- Co4Pd3 (No. 156): HSE06 density of states within about 0.4 eV of the Fermi level 0.438 states/eV per atom, spin polarisation near the Fermi level -48.66 %, largest spin moment on one atom 2.286 μB
- ordered Hf0.5Zr1.5AlC (No. 156), neutral Al-site vacancy (V_{Al}) (next to 6 Al and 6 Zr), supercell size: 32 atoms: HSE06 density of states within about 0.4 eV of the Fermi level 0.320 states/eV per atom
- hcp iron: GGA-PBEsol density of states within about 0.4 eV of the Fermi level 1.255 states/eV per atom
- BaPd4SnP2 (No. 123), neutral Ba-site vacancy (V_{Ba}), supercell size: 32 atoms: optB88-vdW density of states within about 0.4 eV of the Fermi level 0.581 states/eV per atom
- Y5Ni2Te (No. 69): GGA-PBEsol density of states within about 0.4 eV of the Fermi level 1.015 states/eV per atom
- Sc5MoN6 (No. 12), P substitutional on N (P_{N}) (site 2 of 2), 1 of 18 replaced: vdW-DF3-opt1 density of states within about 0.4 eV of the Fermi level 0.373 states/eV per atom
- W2RhCo (No. 139), Zr substitutional on W (Zr_{W}), 1 of 16 replaced: HISS density of states within about 0.4 eV of the Fermi level 0.427 states/eV per atom
- TiCrAl4Ga2 (P4/mmm): r²SCAN density of states within about 0.4 eV of the Fermi level 0.341 states/eV per atom, spin polarisation near the Fermi level -15.68 %, largest spin moment on one atom 2.619 μB